Calculated properties

| Formula | System | Method | Remark | Oxygen-17 quadrupolar coupling C_Q [MHz] |
|---|---|---|---|---|
| low-density a-InGaZnO₄ (ρ = 5.53 g/cm³) | O atom (bonded to 2 In and 1 Ga at 1.85 to 2.35 Å), no defects, quench #5 | LAK on r2SCAN geometries | such values missed their lab check; a learned potential made the glass | 5.60 |
| amorphous InGaZnO_x (In/Ga/Zn molar ratio 4/1/1) | O atom (bonded to 1 In, 1 Ga and 1 Zn; 2.99 Å from the defect) at interstitial H (charge -1; as a hydroxyl; nearest metals In at 2.4 Å, Zn at 2.6 Å, In at 2.8 Å, In at 2.8 Å and In at 3.1 Å) | HSE06 on r2SCAN geometries | such values missed their lab check; a learned potential made the glass; metals trap two of the electrons, and in HSE06 such forms are almost never as stable as charge +1; includes a lasting rearrangement of the glass | 4.41 |